Computed values

Crystal & Symmetry & Theory & Result \\
\hline
TlPCl$_{3}$ & P-1 & r2SCAN+rVV10 shifted to the HSE06 gap & static index of refraction (electronic only) 2.11; electronic dielectric constant 4.46; long-wavelength refractive-index anisotropy 0.559; Δn(589 nm) 3.308; direct absorption edge (α = 1 μm⁻¹) 2.07 eV; computed onset–gap separation (E$_{onset}$ − E$_{gap}$) 0.03 eV \\
NaCuF$_{5}$ & C2/c & r2SCAN shifted to the HSE06 gap & static index of refraction (electronic only) 2.13; electronic dielectric constant 4.53; refractive index at a wavelength of 589 nm 2.75; long-wavelength refractive-index anisotropy 0.773; Δn(589 nm) 1.898; direct absorption edge (α = 1 μm⁻¹) 2.50 eV \\